formula & system & theory & remark & result \\
\hline
clean Ni(111) single-crystal surface & ordered monolayer of the amine C10H6F17N (R-NH2 → RNH2*, R = 1H,1H,2H,2H-perfluorodecyl), molecules packed at 2.4 per nm², 1 to a cell & r²SCAN+rVV10 on rev-vdW-DF2 geometries & not checked against measurements & monolayer formation energy per molecule from the uncoated substrate and the vapor (negative values favorable) -2.04 eV; work function Φ of the uncoated substrate 5.01 eV \\
hydroxylated α-Al₂O₃(0001) surface with 15.3 bridging OH groups per nm² & band of the antisymmetric Al-O stretch of O bonded to three Al (one mode per cell) at the reacting site after the step O-SiMe3* + AlMe3 → O-AlMe2* + SiMe4 (earlier: SiMe3(NMe2) binds at O-H and loses NMe2 as HNMe2), lateral cell size 1.4 nm² & rev-vdW-DF2 & not checked against measurements; the product may have lower forms & integrated IR absorption intensity per cell, polarised along the surface normal 110 km/mol \\
MgCl2(10-14) & top Mg atom (originally bonded to 5 Cl) carrying 1 tfac (the surface has 1 Cl fewer; tfac = trifluoroacetylacetonate), 1.56 nm² cell & r²SCAN+rVV10 & - & Bader charge on Mg 1.75 e; total Bader charge on the ligands -0.91 e; outward shift of the Mg atom 0.08 angstrom; shortest Mg-surface bond distance, d_min 2.41 angstrom; number of remaining Mg–surface bonds 4 \\
silicon-I & B at a substitutional site neighboring Au at a substitutional site (BSi–AuSi), overall spin moment 2 μB when the defect charge is 0, 3 μB when it is -1 & r²SCAN + one-dimensional multiphonon theory with HSE06 coupling & the spin is unsure; the pair isn't bound at some charges; other routes probably dominate; such values missed their lab check badly, and real capture can be far faster & direct NMP electron capture cross section, 300 K, charge state 0 8.3e-21 cm² \\
insertion CrO₂Cl₂(g) + SiCl₂(g) → CrO₂(SiCl₃)Cl(g) & - & ωB97X-D3(BJ) & a species has a lower, rearranged form & separation in the product of the chromium and chlorine atoms whose bond was cleaved 3.54 angstrom; Cr-Cl Mayer BO (cleaved bond, product) 0.04; interatomic distance R(Cr-Si) of the newly created bond in the product 2.37 angstrom; Cr–Si Mayer bond order in the product (new bond) 0.80; interatomic distance R(Si-Cl) of the newly created bond in the product 2.02 angstrom; Si–Cl Mayer bond order in the product (new bond) 1.25 \\
amorphous Ga-Zn oxide (Ga:Zn = 5:1) & O atom (bonded to 3 Ga; 3.82 Å from the defect) at interstitial H (charge -1; as a hydroxyl; nearest metals Ga at 2.4 Å, Zn at 2.5 Å, Zn at 2.5 Å, Ga at 2.6 Å and Ga at 2.7 Å) & r2SCAN & not checked against measurements; a learned potential made the glass; metals trap two of the electrons; includes a lasting rearrangement of the glass; without the cell's charged background, about 0.2 eV higher per unit of positive charge; with the core hole its sign may differ & initial-state ΔBE(O 1s) vs. the O mean in the defect-free film -0.12 eV; O 1s binding energy shift in the initial-state approximation, relative to the same atom without the defect 0.28 eV \\
SiH₃CH₃* dissociation to CH₃* and SiH₃* on the Si-terminated CoSi₂(111) surface at a precoverage of 5.4 Co nm⁻² & simulation cell of 1.12 nm² in the surface plane & RPBE//rev-vdW-DF2 & only an estimate, as no saddle converged & transition-state energy referenced to the vapor-phase reactant -0.20 eV \\
NiCl2(10-14) & ligand transfer Cl* + BBr3 → Br* + BClBr2, which hands Br to a top Ni atom (originally bonded to 5 Cl), 1.44 nm² cell & rev-vdW-DF2//r²SCAN+rVV10 & r2SCAN+rVV10 missed its lab check on barriers; a lower path may exist; the saddle may be that of another motion & activation barrier relative to the adsorbed state 1.34 eV; transition-state energy relative to the separated reactants 0.53 eV; reverse activation energy from an intermediate 1.25 eV; highest overall barrier between any state and a later state, with the desorption step counted 1.34 eV \\